With r2SCAN+rVV10, we obtain for Cu(111) in contact with HfSiO4(101) (remark: this method failed a lab check: a work of adhesion's change between two substrates) a work of separation of 1.11 J/m², a work of adhesion (at most twice the metal's surface energy) of 1.11 J/m² and a contact angle of 114 degrees.
Calculations on rhombohedral CuRhO2(01-12) on top of cubic InP(100) with r2SCAN+rVV10 yield a shortest distance across of 2.12 Å and an interface dipole of -0.224 eV.
With r2SCAN+rVV10, we obtain for P63/mmc Nd(0001) on I4/mmm CaO2(001) a shortest distance across of 2.19 Å and an interface dipole of 0.579 eV.
With r2SCAN with HSE06 band edges, we obtain for CdTi on an a-SiO2 substrate (remark: a learned potential made the glass; doubtful) a hole barrier of 5.40 eV.
Calculations on GaP/Al0.5625Ga0.4375As0.3125P0.6875 on GaP(110) with HSE06 + SOC yield an electron barrier from the first layer into the second of -0.381 eV, a hole barrier from the first layer into the second of 0.0230 eV, a computed first layer's gap of 2.22 eV and a computed second layer's gap of 1.86 eV.
Calculations on the InSb0.0625As0.9375/Ga0.375In0.625As heterojunction on a (110) InSb0.0625As0.9375 substrate with HSE06 + SOC (remark: a layer has next to no gap) yield an electron barrier from the first layer into the second of -0.118 eV, a hole barrier from the first layer into the second of -0.0437 eV, a computed first layer's gap of 0.207 eV and a computed second layer's gap of 0.0451 eV.
Calculations on a film of tetragonal XeF2(101) on tetragonal MgF2(100), lattice match 2 with r2SCAN+rVV10 with HSE06 band edges yield a valence offset (film less substrate) of 1.92 eV and a conduction offset (film less substrate) of -3.83 eV.
With r2SCAN+rVV10 with HSE06 band edges, we obtain for a film of orthorhombic ThS2(011) on cubic AlAs(110) a valence offset (film less substrate) of -1.04 eV and a conduction offset (film less substrate) of -1.37 eV.
With r2SCAN+rVV10 with HSE06 band edges, we obtain for a film of tetragonal CuGaS2(110) on monoclinic HfS3(001) a valence offset (film less substrate) of 1.04 eV and a conduction offset (film less substrate) of 1.28 eV.
With r2SCAN+rVV10, we obtain for Fm-3m NaCl(100) on P-43m Cu3VS4(100) a shortest distance across of 2.42 Å.
Calculations on ZrGa (space group I41/amd) with r²SCAN yield a net magnetic moment of 0.00 μB/atom.
Calculations on a film of rhombohedral MgTiO3(0001) on B3 AlSb(111)B with r2SCAN+rVV10 with HSE06 band edges yield a valence offset (film less substrate) of -4.43 eV and a conduction offset (film less substrate) of -0.722 eV.